DFT results

Q: What does r2SCAN with semicore states give for an O atom (bonded to 1 In, 1 Ga and 2 Zn at 1.87 to 2.20 Å) in a-InGaZnO$_{4}$ (cooling rate 270 K/ps) (melt-quench model no. 1, without defects) (remark: such values missed their lab check; a learned potential made the glass)?
A: The ¹⁷O quadrupole coupling constant (C_Q) is -2.19 MHz.

Q: What does DFT-r2SCAN give for an O atom (bonded to 3 In and 1 Zn at 2.08 to 2.27 Å) in amorphous InZnO_x (In/Zn = 5/1) (melt-quench model no. 2, without defects) (remark: such values missed their lab check; a learned potential made the glass)?
A: The ¹⁷O quadrupole coupling constant (C_Q) is -2.04 MHz and the EFG tensor asymmetry is 0.47.